Computed values

Calculations on Al(Me-amd)Cl2 on RuAl(110), mixed Al/Ru termination (Me-amd: N,N'-dimethylacetamidinate) with rev-vdW-DF2 yield a ZPE change on adsorption of 0 eV, a total net Bader charge summed over the adsorbate atoms of -0.14 e, an adsorbate-induced work function change, one adsorbate per 1.01 nm² of -0.59 eV and a harmonic ν_max of the adsorbate of 3053 1/cm.